Compound  Symmetry  Theory  ΔH_f [eV atom⁻¹]
orthorhombic KRuWO₆  Ima2, no. 46  r2SCAN+U  -1.84